Q: What does PET-OMAD-S (machine-learned potential) give for orthorhombic ordered Sn0.1Ge0.9 (Imm2)?
A: The formation energy is 0.02 eV/atom.

Task: estimate the DFT (PBE) result for orthorhombic PtAgCuNi (Pmmm).
Answer: formation energy 0.02 eV/atom

Task: estimate the DFT-LDA result for orthorhombic NbZr3Si4 (Pmmm) (remark: doubtful: it includes the strain energy of another functional's geometry).
Answer: formation energy -0.55 eV/atom

Q: What does DFT (PBE) give for cubic CaGa5 (F-43m)?
A: The formation energy is -0.19 eV/atom.

Task: estimate the MACE-MPA-0+D3(BJ) (machine-learned potential) result for monoclinic InScAl2O6 (Cm).
Answer: formation energy -2.87 eV/atom

Q: What does r2SCAN+rVV10 give for BaLaAlO4 (I4mm)?
A: The formation energy is -3.47 eV/atom.

Q: What does DFT (PBE) give for fluorite-type SnO2 (Fm-3m)?
A: The formation energy is -1.39 eV/atom.
As measured, SnO2 (tetragonal, P42/mnm) has a formation enthalpy of -580.7 kJ/mol (298 K).

Task: estimate the DFT (PBE) result for monoclinic NaLiMn2O4 (P2/m).
Answer: formation energy -1.77 eV/atom

Q: What does DFT-LDA give for trigonal Al2NP (P3m1)?
A: The formation energy is -0.86 eV/atom.

Q: What does rev-vdW-DF2 give for tetragonal Ca2OS (P-4m2)?
A: The formation energy is -2.15 eV/atom.

Task: estimate the r2SCAN meta-GGA result for tetragonal Sn2ZrTiO6 (P4mm).
Answer: formation energy -2.56 eV/atom

Task: estimate the rev-vdW-DF2 result for rhombohedral ZrSeTe (R3m).
Answer: formation energy -1.00 eV/atom

Task: estimate the DFT (PBEsol) result for Cs4RbF5 (C2/m).
Answer: formation energy -2.95 eV/atom

Q: What does vdW-DF-C09 give for trigonal ordered PbSe0.5Te0.5 (P3m1)?
A: The formation energy is -0.27 eV/atom.

Task: estimate the DFT (PBE) result for NdCoB2 (Pmn21).
Answer: formation energy -0.27 eV/atom

Task: estimate the PBE+D3(BJ) result for trigonal magnesium tin nitride (MgSnN2) (P3m1).
Answer: formation energy -0.44 eV/atom

Q: What does DFT (PBEsol) give for tetragonal Ba2CaReS6 (I4/m)?
A: The formation energy is -1.30 eV/atom.

Task: estimate the r2SCAN+D3(BJ)-ATM result for tetragonal GdPt2Si2 (I4/mmm) (remark: doubtful: it includes the strain energy of another functional's geometry).
Answer: formation energy -1.09 eV/atom

Task: estimate the DFT-LDA result for trigonal Rb2AgI3 (P-3m1) (remark: doubtful: it includes the strain energy of another functional's geometry).
Answer: formation energy -1.23 eV/atom

Task: estimate the DFT-LDA result for Pb2SnTiS6 (Pm) (remark: doubtful: it includes the strain energy of another functional's geometry).
Answer: formation energy -0.66 eV/atom

Q: What does DFT (PBE) give for hexagonal CuIn2SnO6 (P-6m2)?
A: The formation energy is -1.23 eV/atom.

Q: What does DFT (PBE) give for monoclinic ordered TiSi0.75Ge0.25 (P2/m)?
A: The formation energy is -0.51 eV/atom.

Task: estimate the DFT-LDA result for NbS2 (P63mc).
Answer: formation energy -1.29 eV/atom
Experimentally, NbS2 (phase not stated) has a formation enthalpy of -356 kJ/mol, or -1.23 eV/atom (298.15 K).

Task: estimate the DFT (PBE) result for rhombohedral ordered Sc0.5In0.5N (R3m).
Answer: formation energy -0.75 eV/atom